gamma-TiAl (P4/mmm, tetragonal), single-crystalline, specularity parameter p = 0, average over crystal orientations
functional: RPBE + a Boltzmann size-effect model
remark: not checked against measurements; its bulk resistivity comes from a calculation that missed its lab check
thin-film resistivity at 295 K and 5 nm thickness: 30.1 μΩ cm
thin-film resistivity at 295 K and 10 nm thickness: 25.2 μΩ cm
thin-film resistivity at 295 K and 20 nm thickness: 22.7 μΩ cm
thin-film resistivity at 295 K and 50 nm thickness: 21.3 μΩ cm

Ni2ZnGe (Fm-3m), averaged over orientations, single crystal with fully diffuse surfaces
functional: PBEsol + a Boltzmann size-effect model
remark: not checked against measurements; its bulk resistivity comes from a calculation that missed its lab check
thin-film resistivity at 295 K and 5 nm thickness: 24.5 μΩ cm
thin-film resistivity at 295 K and 10 nm thickness: 20.5 μΩ cm
thin-film resistivity at 295 K and 20 nm thickness: 18.5 μΩ cm
thin-film resistivity at 295 K and 50 nm thickness: 17.3 μΩ cm